Simulation summary

Q: What does DFT-PBEsol give for hcp cadmium metal?
A: The near-Fermi-level density of states (DOS, window half-width ≈ 0.2 eV) is 0.222 states/eV per atom and the avg. Fermi velocity vF is 14.18 10⁵ m/s.

Q: What does DFT (LDA) give for body-centered cubic potassium metal (at 3 GPa)?
A: The near-Fermi-level density of states (DOS, window half-width ≈ 0.2 eV) is 0.692 states/eV per atom, the avg. Fermi velocity vF is 7.774 10⁵ m/s, the direction-averaged Drude plasma frequency is 4.738 eV and the bulk resistivity × MFP, directional mean is 16.98 10⁻¹⁶ Ω m².
When K (Im-3m) at ambient pressure is measured, the plasma energy is 3.84 eV (300 K, extrapolated from infrared, Drude fit from infrared).

Q: What does DFT (LDA) give for AlB2-type hafnium diboride (+1.5% shear strain between [1-100] and [11-20])?
A: The near-Fermi-level density of states (DOS, window half-width ≈ 0.2 eV) is 0.097 states/eV per atom, the E_strained − E_unstrained is 1.924 meV per atom and the shear stress is 4.327 GPa.

Task: estimate the DFT-PBEsol result for YAg2B2C (space group I4/mmm) (on the lattice of YNi2B2C).
Answer: near-Fermi-level density of states (DOS, window half-width ≈ 0.2 eV) 0.238 states/eV per atom, direction-averaged Drude plasma frequency 5.819 eV, in-plane Drude plasma frequency 6.018 eV, c-axis Drude plasma frequency 5.397 eV, bulk resistivity × MFP, directional mean 11.61 10⁻¹⁶ Ω m² and basal-plane ρλ 10.46 10⁻¹⁶ Ω m²

Task: estimate the DFT-PBE result for cubic lanthanum hexaboride (space group Pm-3m).
Answer: near-Fermi-level density of states (DOS, window half-width ≈ 0.2 eV) 0.131 states/eV per atom

Q: What does WC give for VNbCN (space group Pmm2)?
A: The near-Fermi-level density of states (DOS, window half-width ≈ 0.2 eV) is 0.705 states/eV per atom and the avg. Fermi velocity vF is 2.691 10⁵ m/s.

Task: estimate the DFT-PBEsol result for cubic AlN4P3 (space group P-43m).
Answer: near-Fermi-level density of states (DOS, window half-width ≈ 0.2 eV) 0.327 states/eV per atom

Q: What does DFT-r2SCAN give for cubic rhenium trioxide (-1% biaxial strain in the (111) plane) (remark: doubtful)?
A: The near-Fermi-level density of states (DOS, window half-width ≈ 0.2 eV) is 0.210 states/eV per atom.

Q: What does DFT-PBE give for trigonal CMoTi (space group P3m1)?
A: The near-Fermi-level density of states (DOS, window half-width ≈ 0.2 eV) is 0.635 states/eV per atom and the avg. Fermi velocity vF is 2.035 10⁵ m/s.

Q: What does DFT-PBEsol give for L12 ScGa3 (space group Pm-3m) (on the lattice of ScAl3)?
A: The near-Fermi-level density of states (DOS, window half-width ≈ 0.2 eV) is 0.435 states/eV per atom, the direction-averaged Drude plasma frequency is 7.006 eV and the bulk resistivity × MFP, directional mean is 8.769 10⁻¹⁶ Ω m².

Q: What does LDA (VWN) give for rock-salt yttrium monosulfide (space group Fm-3m) (at 1 GPa)?
A: The near-Fermi-level density of states (DOS, window half-width ≈ 0.2 eV) is 0.433 states/eV per atom and the avg. Fermi velocity vF is 9.104 10⁵ m/s.

Q: What does DFT-r2SCAN give for hcp calcium (started as hcp)?
A: The near-Fermi-level density of states (DOS, window half-width ≈ 0.2 eV) is 1.154 states/eV per atom, the avg. Fermi velocity vF is 4.151 10⁵ m/s, the direction-averaged Drude plasma frequency is 3.820 eV, the in-plane Drude plasma frequency is 3.575 eV, the c-axis Drude plasma frequency is 4.267 eV and the bulk resistivity × MFP, directional mean is 16.76 10⁻¹⁶ Ω m².

Task: estimate the DFT-PBEsol result for NiAs-type scandium monotelluride (-2.4% uniaxial strain along [0001]).
Answer: near-Fermi-level density of states (DOS, window half-width ≈ 0.2 eV) 0.737 states/eV per atom, avg. Fermi velocity vF 3.521 10⁵ m/s, direction-averaged Drude plasma frequency 3.137 eV, in-plane Drude plasma frequency 2.750 eV, c-axis Drude plasma frequency 3.795 eV and bulk resistivity × MFP, directional mean 18.76 10⁻¹⁶ Ω m²

Q: What does DFT-PBEsol give for rhombohedral CoO2Pt (space group R-3m)?
A: The near-Fermi-level density of states (DOS, window half-width ≈ 0.2 eV) is 0.200 states/eV per atom and the avg. Fermi velocity vF is 5.745 10⁵ m/s.

Task: estimate the DFT-r2SCAN result for L12 Al3Li.
Answer: near-Fermi-level density of states (DOS, window half-width ≈ 0.2 eV) 0.294 states/eV per atom and avg. Fermi velocity vF 12.59 10⁵ m/s

Task: estimate the DFT (LDA) result for L12 Ni3Ge (space group Pm-3m) (+2.4% uniaxial strain along [111]) (remark: doubtful).
Answer: near-Fermi-level density of states (DOS, window half-width ≈ 0.2 eV) 0.472 states/eV per atom

Task: estimate the DFT (LDA) result for trigonal ordered In0.5Ga0.5As0.5P1.5 (space group P3m1).
Answer: near-Fermi-level density of states (DOS, window half-width ≈ 0.2 eV) 0.142 states/eV per atom

Task: estimate the DFT-r2SCAN result for hexagonal In2Na (space group P6_3/mmc).
Answer: near-Fermi-level density of states (DOS, window half-width ≈ 0.2 eV) 0.319 states/eV per atom, VRH shear modulus G 16.30 GPa, modulus of elasticity (Hill average) 41.76 GPa, C11 73.90 GPa, C12 22.60 GPa and C13 17.44 GPa

Task: estimate the WC result for NbWMo2 (space group Fm-3m).
Answer: near-Fermi-level density of states (DOS, window half-width ≈ 0.2 eV) 0.493 states/eV per atom and avg. Fermi velocity vF 6.931 10⁵ m/s

Q: What does DFT-PBEsol give for C15 TaV2 (space group Fd-3m) (at 4 GPa)?
A: The near-Fermi-level density of states (DOS, window half-width ≈ 0.2 eV) is 1.273 states/eV per atom, the direction-averaged Drude plasma frequency is 3.542 eV and the bulk resistivity × MFP, directional mean is 8.597 10⁻¹⁶ Ω m².

Task: estimate the DFT-PBEsol result for cubic trivanadium silicide (at 6 GPa).
Answer: near-Fermi-level density of states (DOS, window half-width ≈ 0.2 eV) 1.458 states/eV per atom

Q: What does LDA (VWN) give for BaRh2 (space group Fd-3m)?
A: The near-Fermi-level density of states (DOS, window half-width ≈ 0.2 eV) is 1.351 states/eV per atom and the maximum spin magnetic moment on a single atom is 0.000 Bohr magnetons.

Task: estimate the DFT-r2SCAN result for diamond cubic tin (-3% biaxial strain in the (001) plane).
Answer: near-Fermi-level density of states (DOS, window half-width ≈ 0.2 eV) 0.032 states/eV per atom, E_strained − E_unstrained 14.81 meV per atom and mean in-plane stress (negative in compression) -2.316 GPa

Q: What does DFT-r2SCAN give for cubic Laves phase LaRh2 (remark: doubtful)?
A: The near-Fermi-level density of states (DOS, window half-width ≈ 0.2 eV) is 0.458 states/eV per atom.

Q: What does DFT-PBE give for cubic Mo2RuW (space group Fm-3m)?
A: The near-Fermi-level density of states (DOS, window half-width ≈ 0.2 eV) is 1.304 states/eV per atom, the avg. Fermi velocity vF is 3.537 10⁵ m/s, the VRH shear modulus G is 89.24 GPa, the modulus of elasticity (Hill average) is 241.2 GPa, the C11 is 357.3 GPa and the C12 is 227.3 GPa.

Task: estimate the WC result for Lu (space group P63/mmc) (-1% uniaxial strain along [0001]).
Answer: near-Fermi-level density of states (DOS, window half-width ≈ 0.2 eV) 1.539 states/eV per atom and avg. Fermi velocity vF 3.460 10⁵ m/s

Task: estimate the DFT-PBEsol result for tetragonal palladium(II) selenide (space group P4_2/mmc).
Answer: near-Fermi-level density of states (DOS, window half-width ≈ 0.2 eV) 0.240 states/eV per atom, avg. Fermi velocity vF 2.629 10⁵ m/s, VRH shear modulus G 10.86 GPa, modulus of elasticity (Hill average) 31.21 GPa, C11 112.9 GPa and C12 45.86 GPa

Task: estimate the rVV10 result for D022 titanium trialuminide (space group I4/mmm) (at 6 GPa).
Answer: near-Fermi-level density of states (DOS, window half-width ≈ 0.2 eV) 0.419 states/eV per atom and avg. Fermi velocity vF 4.713 10⁵ m/s

Q: What does DFT-PBEsol give for rhombohedral O2PtSn (space group R-3m) (on the lattice of PtCoO2)?
A: The near-Fermi-level density of states (DOS, window half-width ≈ 0.2 eV) is 0.342 states/eV per atom and the avg. Fermi velocity vF is 4.987 10⁵ m/s.

Q: What does LDA (VWN) give for rock-salt YSb (space group Fm-3m)?
A: The near-Fermi-level density of states (DOS, window half-width ≈ 0.2 eV) is 0.148 states/eV per atom.

Task: estimate the DFT-PBE result for bcc hafnium.
Answer: near-Fermi-level density of states (DOS, window half-width ≈ 0.2 eV) 1.756 states/eV per atom, avg. Fermi velocity vF 4.088 10⁵ m/s, direction-averaged Drude plasma frequency 6.685 eV and bulk resistivity × MFP, directional mean 5.302 10⁻¹⁶ Ω m²

Task: estimate the DFT-PBEsol result for HfZr2CN2 (space group P3m1).
Answer: near-Fermi-level density of states (DOS, window half-width ≈ 0.2 eV) 0.285 states/eV per atom, VRH shear modulus G 178.8 GPa, modulus of elasticity (Hill average) 436.9 GPa, C11 493.7 GPa, C12 133.5 GPa and C13 160.3 GPa